DFT results

Electrons in Bi4O4Se3 (Amm2) was studied in HSE06 + spin-orbit coupling, where its thermopower at 300 K for a doping level of 1e+18 cm⁻³ equals -472 uV/K, its thermopower at 300 K for a doping level of 1e+19 cm⁻³ equals -278 uV/K, its thermopower at 300 K for a doping level of 1e+20 cm⁻³ equals -104 uV/K and its thermopower at 300 K for a doping level of 1e+21 cm⁻³ equals -33 uV/K.
Within r²SCAN + spin-orbit coupling, free carriers (electrons) in rubidium bromate (R3m, no. 160) is found to have a thermopower at 300 K for a doping level of 1e+18 cm⁻³ of -473 uV/K, a thermopower at 300 K for a doping level of 1e+19 cm⁻³ of -279 uV/K, a thermopower at 300 K for a doping level of 1e+20 cm⁻³ of -118 uV/K and a thermopower at 300 K for a doping level of 1e+21 cm⁻³ of -49 uV/K.
Holes in Cu3VTe3S (R3m) was studied in HSE06 + spin-orbit coupling, where its thermopower at 300 K for a doping level of 1e+18 cm⁻³ equals 378 uV/K, its thermopower at 300 K for a doping level of 1e+19 cm⁻³ equals 188 uV/K, its thermopower at 300 K for a doping level of 1e+20 cm⁻³ equals 61 uV/K and its thermopower at 300 K for a doping level of 1e+21 cm⁻³ equals 41 uV/K.
Free carriers (electrons) in CaC2-type barium peroxide was studied in r²SCAN + spin-orbit coupling, where its thermopower at 300 K for a doping level of 1e+18 cm⁻³ equals -441 uV/K, its thermopower at 300 K for a doping level of 1e+19 cm⁻³ equals -247 uV/K and its thermopower at 300 K for a doping level of 1e+20 cm⁻³ equals -88 uV/K.
Within HSE06 + spin-orbit coupling, free carriers (electrons) in lead zirconate (P2₁/c, no. 14) is found to have a thermopower at 300 K for a doping level of 1e+18 cm⁻³ of -618 uV/K, a thermopower at 300 K for a doping level of 1e+19 cm⁻³ of -420 uV/K, a thermopower at 300 K for a doping level of 1e+20 cm⁻³ of -230 uV/K and a thermopower at 300 K for a doping level of 1e+21 cm⁻³ of -74 uV/K.
Within r²SCAN + spin-orbit coupling, holes in InP₄N₇ (Pmn2₁, no. 31) is found to have a thermopower at 300 K for a doping level of 1e+18 cm⁻³ of 657 uV/K, a thermopower at 300 K for a doping level of 1e+19 cm⁻³ of 458 uV/K, a thermopower at 300 K for a doping level of 1e+20 cm⁻³ of 263 uV/K and a thermopower at 300 K for a doping level of 1e+21 cm⁻³ of 95 uV/K.
Within HSE06 + spin-orbit coupling, holes in Nb2Ru3Si2 (R3m) is found to have a thermopower at 300 K for a doping level of 1e+18 cm⁻³ of 541 uV/K, a thermopower at 300 K for a doping level of 1e+19 cm⁻³ of 345 uV/K, a thermopower at 300 K for a doping level of 1e+20 cm⁻³ of 165 uV/K and a thermopower at 300 K for a doping level of 1e+21 cm⁻³ of 67 uV/K.
Electrons in NH4BePO4 (Pna21) was studied in r²SCAN + spin-orbit coupling, where its thermopower at 300 K for a doping level of 1e+18 cm⁻³ equals -414 uV/K, its thermopower at 300 K for a doping level of 1e+19 cm⁻³ equals -223 uV/K and its thermopower at 300 K for a doping level of 1e+20 cm⁻³ equals -73 uV/K.